According to DFT (LDA), tetragonal BaGaO₂F (P4/mmm) has a shear modulus (Hill average) of 88.90 GPa, a Young's modulus (Hill average) of 223.3 GPa, an elastic constant C11 of 266.8 GPa, an elastic constant C12 of 137.7 GPa, an elastic constant C13 of 87.25 GPa and an elastic constant C33 of 228.1 GPa. According to PET-OMat-S (machine-learned potential), Ni3Al2Sb2 (Cm) has a shear modulus (Hill average) of 52.67 GPa, a Young's modulus (Hill average) of 136.9 GPa, a Poisson's ratio (Hill average) of 0.299, a longitudinal speed of sound in a polycrystal of 5.136 km/s, a transverse speed of sound in a polycrystal of 2.749 km/s and an elastic Debye temperature of 361.9 K.